First-principles data

gaseous chlorodimethylindium (InMe2Cl), Cl atom (bonded to In), isolated molecule / r²SCAN ΔSCF on r²SCAN+rVV10 geometries (remark: its lab check passed, but lacked some of these elements) / binding energy Eb of the chlorine 2p3/2 level with respect to the vacuum level on a scale anchored to one measured peak 204.24 eV / Cl 2p3/2 binding energy shift relative to Cl bonded to H in gas-phase HCl -3.15 eV / initial-state contribution to the Cl 2p3/2 core-level shift relative to Cl bonded to H in gas-phase HCl -1.71 eV / screening term in ΔEB(Cl 2p3/2) relative to H-bound Cl in HCl(g) -1.44 eV